First-principles data

Within r2SCAN+rVV10, one C atom on freestanding h-BN monolayer with a Stone–Thrower–Wales defect (landing site on approach from the lower side, the relaxed defect's two faces being inequivalent (one labelled upper)) (remark: bonds of the sheet break open; the atom heals the defect) is found to have a z − z_mid (height above the sheet's mid-plane) of -1.22 Å, a Bader charge q on the C atom of -0.28 e, a m_C within the PAW augmentation sphere of 0.77 Bohr magnetons, a nearest-neighbor distance from guest C to sheet N of 1.36 Å, a nearest-neighbor distance from guest C to sheet B of 1.48 Å and a displacement of the most displaced sheet atom of 1.14 Å.
Within r2SCAN+rVV10, one He atom on free-standing monolayer 1H-MoS2 with O in place of one S of the upper face (in its physisorption well on the upper side) is found to have a z − z_mid (height above the sheet's mid-plane) of 4.08 Å, an in-plane distance from the defect centre of 0.43 Å, a Bader charge q on the He atom of 0.00 e, a nearest-neighbor distance from guest He to sheet O of 3.02 Å, a nearest-neighbor distance from guest He to sheet S of 3.66 Å and a displacement of the most displaced sheet atom of 0.00 Å.